Simulation summary

Zr-Al compound Zr3Al (No. 221), Zr_i center / RPBE (remark: the same calculation in r2SCAN missed its lab check on diffusion in compounds; its lowest form is Zr on Al's site plus Al interstitial) / activation barrier for hopping: 0.79 eV / diffusion activation energy Q, E_f + E_m, stoichiometric composition at 300 °C: 4.76 eV / migration energy referenced to the lowest-energy metastable state on the migration path: 0.64 eV